Q: What does DFT-r2SCAN give for Hf2TiAgC (P4/mmm)?
A: The shortest Ti–C bond length is 2.11 angstrom, the shortest Hf–C bond length is 2.23 angstrom and the shortest Hf–Ag bond length is 3.07 angstrom.

Q: What does DFT-r2SCAN give for NdCo3Ga2 (P6/mmm)?
A: The Co–Co nearest-neighbor distance is 2.45 angstrom, the shortest Co–Ga bond length is 2.47 angstrom and the shortest Nd–Co bond length is 2.83 angstrom.

Q: What does DFT-r2SCAN give for TiTa2Ru5B2 (P4/mbm)?
A: The shortest Ru–B bond length is 2.17 angstrom, the shortest Ti–Ru bond length is 2.59 angstrom and the shortest Ta–B bond length is 2.62 angstrom.

Q: What does DFT-r2SCAN give for SrRh2Sb (R-3m)?
A: The shortest Rh–Sb bond length is 2.64 angstrom and the shortest Sr–Rh bond length is 3.10 angstrom.

Task: estimate the DFT-r2SCAN result for Ca3Ag2In4 (C2/m).
Answer: shortest Ag–In bond length 2.80 angstrom, shortest Ca–In bond length 3.24 angstrom and shortest Ca–Ag bond length 3.25 angstrom

Task: estimate the DFT-r2SCAN result for Ru5Al4Si (P4/mmm).
Answer: shortest Ru–Si bond length 2.51 angstrom and shortest Ru–Al bond length 2.56 angstrom

Task: estimate the DFT-r2SCAN result for MgNiSi (I4/mmm).
Answer: shortest Ni–Si bond length 2.34 angstrom and shortest Mg–Ni bond length 2.69 angstrom

Task: estimate the r2SCAN+U+rVV10 result for K2FeBr4 (P-1).
Answer: shortest Fe–Br bond length 2.44 angstrom and shortest K–Br bond length 3.27 angstrom

Q: What does DFT-r2SCAN give for Ta2Ni3Ru3 (Pmmm)?
A: The Ni–Ni nearest-neighbor distance is 2.61 angstrom, the shortest Ta–Ru bond length is 2.62 angstrom and the shortest Ni–Ru bond length is 2.63 angstrom.

Q: What does DFT-r2SCAN give for La8RuIr2Pd (P2/m)?
A: The shortest La–Ru bond length is 2.80 angstrom, the shortest La–Ir bond length is 2.83 angstrom and the shortest La–Pd bond length is 2.94 angstrom.

Q: What does DFT-r2SCAN give for Fr2In3 (I4/mmm)?
A: The In–In nearest-neighbor distance is 2.88 angstrom, the Fr–Fr nearest-neighbor distance is 3.88 angstrom and the shortest Fr–In bond length is 4.02 angstrom.

Q: What does DFT-r2SCAN give for Hf3Mo (Immm)?
A: The shortest Hf–Mo bond length is 2.74 angstrom.